CoNi2Cu2Al5 in P4mm, In substituting for Al (next to 6 Al, 4 Co and 4 Cu), 1 in 20 by r²SCAN -> lattice constant a 2.904 Å, lattice constant c 14.63 Å, mean distance from the doped site to its 14 nearest neighbours 2.755 Å, change in volume per atom 1.576 %
Sc6ZnIn in P4/mmm, Hg substituting for Zn, 1 in 4 by r²SCAN -> lattice constant a 4.474 Å, lattice constant c 8.906 Å, mean distance from the doped site to its 12 nearest neighbours 3.151 Å, change in volume per atom 0.618 %
SrHOBr in C2/m, S substituting for O, 1 in 8 by GGA-PBEsol -> lattice constant a 10.89 Å, lattice constant b 4.285 Å, lattice constant c 7.358 Å, mean distance from the doped site to its nearest neighbour 1.356 Å, change in volume per atom 2.677 %
Ti2Ag in P2/m by GGA-PBEsol -> lattice constant a 3.965 Å, lattice constant b 4.134 Å, lattice constant c 6.322 Å, density 6.873 g/cm³, mean distance to the nearest neighbour 2.807 Å, mean distance from Ti to its 12 nearest neighbours 2.854 Å
MgCu2O3 in Pmmn, C substituting for O (5-fold site), 16.7% C by r²SCAN -> lattice constant a 4.040 Å, lattice constant b 9.375 Å, lattice constant c 3.139 Å, mean distance from the doped site to its 5 nearest neighbours 2.091 Å, change in volume per atom -0.599 %
stannite-type AZTS, Se substituting for Ag, 1 in 10 by r²SCAN -> lattice constant a 5.506 Å, lattice constant c 12.30 Å, mean distance from the doped site to its 4 nearest neighbours 2.727 Å, change in volume per atom 1.688 %
BaZnGa in P-6m2, Si substituting for Ga, 1 in 8 by r²SCAN -> lattice constant a 4.379 Å, lattice constant c 5.141 Å, mean distance from the doped site to its 3 nearest neighbours 2.455 Å, change in volume per atom -0.764 %
Mg$_{3}$Cd$_{3}$S$_{2}$Te$_{4}$ in P1, Cl substituting for S (next to 2 Cd and 2 Mg), 1 in 6 by r²SCAN -> lattice constant a 4.530 Å, lattice constant b 8.896 Å, lattice constant c 9.709 Å, mean distance from the doped site to its 4 nearest neighbours 2.783 Å, change in volume per atom 1.200 %
MgTiIrPt in I-4m2 by r²SCAN -> lattice constant a 4.164 Å, lattice constant c 6.924 Å
CoPt$_{4}$Pd in P4/mmm by r²SCAN -> lattice constant a 2.737 Å, lattice constant c 11.71 Å, density 17.90 g/cm³, mean distance to the nearest neighbour 2.683 Å, shortest distance between two atoms 2.630 Å
RbCuO in I4/mmm, Zn substituting for Cu, 1 in 12 by r²SCAN -> lattice constant a 9.541 Å, lattice constant c 5.829 Å, mean distance from the doped site to its 2 nearest neighbours 1.841 Å, change in volume per atom 1.482 %
Ti$_{4}$V$_{2}$C$_{3}$N$_{3}$ in P3m1, O substituting for N (site 2 of 3), 11.1% O by r²SCAN -> lattice constant a 2.990 Å, lattice constant c 14.63 Å, mean distance from the doped site to its 6 nearest neighbours 2.217 Å, change in volume per atom 0.299 %
Ti$_{5}$C$_{3}$P$_{2}$ in R-3m by r²SCAN -> lattice constant a 3.172 Å, lattice constant c 41.62 Å
K$_{2}$Pd$_{3}$Te$_{4}$ in Fmmm, Br substituting for Te, 1 in 16 by r²SCAN -> lattice constant a 6.592 Å, lattice constant b 11.85 Å, lattice constant c 14.00 Å, mean distance from the doped site to its 3 nearest neighbours 2.696 Å, change in volume per atom -0.733 %
Mn$_{2}$Ge in P6$_{3}$/mmc, Sb substituting for Ge, 1 in 12 by GGA-PBEsol -> lattice constant a 4.130 Å, lattice constant c 5.003 Å, mean distance from the doped site to its 11 nearest neighbours 2.642 Å, change in volume per atom 1.524 %
Pt2Se3Te in P1 by r2SCAN+D3(BJ) -> lattice constant a 3.818 Å, lattice constant b 6.421 Å, lattice constant c 6.423 Å, density 9.614 g/cm³, mean distance to the nearest neighbour 2.543 Å, mean distance from Se to its 3 nearest neighbours 2.538 Å
rock-salt scandium monoselenide in Fm-3m, Bi substituting for Sc, 1 in 16 by GGA-PBEsol -> lattice constant a 5.450 Å, mean distance from the doped site to its 6 nearest neighbours 2.807 Å, change in volume per atom 3.025 %
Cs$_{4}$CdZnPb$_{2}$ in C2/m by r²SCAN -> lattice constant a 8.611 Å, lattice constant b 12.13 Å, lattice constant c 7.162 Å
H$_{2}$HgNCl in Pmma by HSE06+D3 -> lattice constant a 6.791 Å, lattice constant b 4.387 Å, lattice constant c 5.078 Å, density 5.534 g/cm³, mean distance to the nearest neighbour 1.489 Å, mean spacing of the layers 5.077 Å [lab value: H2HgNCl (phase not stated): density = 5.38 g/cm³ (298 K)]
Ag$_{2}$HgSiS$_{2}$Se$_{2}$ in C2, As substituting for Se, 1 in 8 by r²SCAN -> lattice constant a 12.99 Å, lattice constant b 5.688 Å, lattice constant c 5.726 Å, mean distance from the doped site to its nearest neighbour 2.355 Å, change in volume per atom -0.308 %
hafnium disilicide in C2/c by GGA-PBEsol -> lattice constant a 3.651 Å, lattice constant b 14.35 Å, lattice constant c 3.634 Å
Co2HfSi2 in I4/mmm, Ga substituting for Si, 1 in 10 by r²SCAN -> lattice constant a 3.713 Å, lattice constant c 9.570 Å, mean distance from the doped site to its 5 nearest neighbours 2.312 Å, change in volume per atom 0.973 %
Ca$_{2}$PdAu, thin film exposing the (110) face, about 10 Å thick by GGA-PBEsol -> lattice constant a 4.980 Å, lattice constant b 7.043 Å, mean distance to the nearest neighbour 2.902 Å, height between the outermost atoms 7.728 Å
HfSiC2 in P-4m2, P substituting for Si, 1 in 8 by r²SCAN -> lattice constant a 3.269 Å, lattice constant c 4.861 Å, mean distance from the doped site to its 4 nearest neighbours 1.845 Å, change in volume per atom -0.579 %